## In2GeF6 (P-3m1)
r²SCAN results
hydrostatic pressure coefficient of the energy gap: -142 meV/GPa
calculated dE_g/d ln V: 3.81 eV
calculated change in the smallest direct energy gap per unit volumetric strain: 3.38 eV
K: 26.9 GPa

## AgBO2 (I-42d)
r²SCAN results
hydrostatic pressure coefficient of the energy gap: 9.9 meV/GPa
calculated dE_g/d ln V: -2.07 eV
calculated change in the smallest direct energy gap per unit volumetric strain: -2.34 eV
K: 209 GPa

## Ba2MnAs2 (Ibam)
r2SCAN+rVV10 results
hydrostatic pressure coefficient of the energy gap: -48.8 meV/GPa
calculated dE_g/d ln V: 2.09 eV
calculated change in the smallest direct energy gap per unit volumetric strain: 2.09 eV
slope of ln(magnetic moment) vs. ln(volume): 0.22
K: 42.9 GPa

## Sr3Y2BiCu3FeO12 (Amm2)
r2SCAN+U results
hydrostatic pressure coefficient of the energy gap: 0.0 meV/GPa
calculated dE_g/d ln V: 0.00 eV
slope of ln(magnetic moment) vs. ln(volume): 0.13
K: 125 GPa

## LaCuO2 (P63/mmc)
r²SCAN results
hydrostatic pressure coefficient of the energy gap: 4.1 meV/GPa
calculated dE_g/d ln V: -0.44 eV
calculated change in the smallest direct energy gap per unit volumetric strain: 0.14 eV
K: 107 GPa
measured: LaCuO2 (delafossite, rhombohedral, R-3m): bulk modulus = 154 GPa (powder, high-pressure XRD)

## La2SiO4I2 (P-1)
r2SCAN+rVV10 results
hydrostatic pressure coefficient of the energy gap: 25.0 meV/GPa
calculated dE_g/d ln V: -0.57 eV
calculated change in the smallest direct energy gap per unit volumetric strain: -0.57 eV
K: 22.9 GPa

## manganese(II) hexafluoroarsenate (P-1)
r2SCAN+U+rVV10 results
hydrostatic pressure coefficient of the energy gap: -41.7 meV/GPa
calculated dE_g/d ln V: 1.01 eV
calculated change in the smallest direct energy gap per unit volumetric strain: 0.99 eV
slope of ln(magnetic moment) vs. ln(volume): 0.00
K: 24.3 GPa

## Rb2CuBr3 (Pnma)
r2SCAN+rVV10 results
hydrostatic pressure coefficient of the energy gap: 148 meV/GPa
calculated dE_g/d ln V: -2.95 eV
calculated change in the smallest direct energy gap per unit volumetric strain: -2.95 eV
K: 19.9 GPa

## BaY2PdO5 (P4/mbm)
r²SCAN results
hydrostatic pressure coefficient of the energy gap: 20.5 meV/GPa
calculated dE_g/d ln V: -3.00 eV
calculated change in the smallest direct energy gap per unit volumetric strain: -3.20 eV
K: 146 GPa

## TiSnS3 (Pnma)
r2SCAN+rVV10 results
hydrostatic pressure coefficient of the energy gap: -86.6 meV/GPa
calculated dE_g/d ln V: 2.90 eV
calculated change in the smallest direct energy gap per unit volumetric strain: 2.79 eV
K: 33.5 GPa

## Ca4CrN4 (P-1)
r²SCAN results
hydrostatic pressure coefficient of the energy gap: 6.1 meV/GPa
calculated dE_g/d ln V: -0.59 eV
calculated change in the smallest direct energy gap per unit volumetric strain: 0.75 eV
slope of ln(magnetic moment) vs. ln(volume): 0.38
K: 97.1 GPa

## ScP3O9 (Cc)
r²SCAN results
hydrostatic pressure coefficient of the energy gap: 74.1 meV/GPa
calculated dE_g/d ln V: -3.38 eV
calculated change in the smallest direct energy gap per unit volumetric strain: -3.99 eV
K: 45.5 GPa

## C6H14CuN2O6 (P21)
r2SCAN+rVV10 results
hydrostatic pressure coefficient of the energy gap: 6.3 meV/GPa
calculated dE_g/d ln V: -0.13 eV
calculated change in the smallest direct energy gap per unit volumetric strain: -0.18 eV
K: 20.0 GPa

## Mg5MnSe6 (C2/m)
r²SCAN results
hydrostatic pressure coefficient of the energy gap: 8.6 meV/GPa
calculated dE_g/d ln V: -0.58 eV
calculated change in the smallest direct energy gap per unit volumetric strain: -0.59 eV
slope of ln(magnetic moment) vs. ln(volume): 0.04
K: 67.3 GPa

## LiTiPdGa (F-43m)
r²SCAN results
hydrostatic pressure coefficient of the energy gap: 16.2 meV/GPa
calculated dE_g/d ln V: -2.07 eV
calculated change in the smallest direct energy gap per unit volumetric strain: -2.13 eV
K: 128 GPa

## Pb2WO5 (C2/m)
r²SCAN results
hydrostatic pressure coefficient of the energy gap: -102 meV/GPa
calculated dE_g/d ln V: 3.40 eV
calculated change in the smallest direct energy gap per unit volumetric strain: 0.83 eV
K: 33.5 GPa

## AlTe (P63/mmc)
r2SCAN+rVV10 results
hydrostatic pressure coefficient of the energy gap: -266 meV/GPa
calculated dE_g/d ln V: 5.92 eV
calculated change in the smallest direct energy gap per unit volumetric strain: -0.67 eV
K: 22.2 GPa

## Ca2NbMoO6 (C2/m)
r2SCAN+U results
hydrostatic pressure coefficient of the energy gap: -13.6 meV/GPa
calculated dE_g/d ln V: 2.37 eV
calculated change in the smallest direct energy gap per unit volumetric strain: 1.60 eV
slope of ln(magnetic moment) vs. ln(volume): 0.22
K: 173 GPa

## MgSb2O4 (P4_2/mbc)
r²SCAN results
hydrostatic pressure coefficient of the energy gap: -65.9 meV/GPa
calculated dE_g/d ln V: 3.75 eV
calculated change in the smallest direct energy gap per unit volumetric strain: 3.71 eV
K: 56.8 GPa

## CaBiGaB2O7 (Cmm2)
r²SCAN results
hydrostatic pressure coefficient of the energy gap: 5.9 meV/GPa
calculated dE_g/d ln V: -0.91 eV
K: 152 GPa

## C5H11N2O5P (P-1)
r2SCAN+rVV10 results
hydrostatic pressure coefficient of the energy gap: -58.7 meV/GPa
calculated dE_g/d ln V: 1.10 eV
calculated change in the smallest direct energy gap per unit volumetric strain: 0.95 eV
K: 18.7 GPa

## Cu3(PO4)2·H2O (C2/c)
r²SCAN results
hydrostatic pressure coefficient of the energy gap: 3.9 meV/GPa
calculated dE_g/d ln V: -0.37 eV
calculated change in the smallest direct energy gap per unit volumetric strain: -0.12 eV
slope of ln(magnetic moment) vs. ln(volume): -0.13
K: 95.2 GPa

## Ca5Si2N6 (C2/m)
r²SCAN results
hydrostatic pressure coefficient of the energy gap: 6.4 meV/GPa
calculated dE_g/d ln V: -0.66 eV
calculated change in the smallest direct energy gap per unit volumetric strain: -0.29 eV
K: 103 GPa

## zinc chromate (P2_1/c)
r²SCAN results
hydrostatic pressure coefficient of the energy gap: -34.2 meV/GPa
calculated dE_g/d ln V: 1.26 eV
calculated change in the smallest direct energy gap per unit volumetric strain: 1.47 eV
K: 36.8 GPa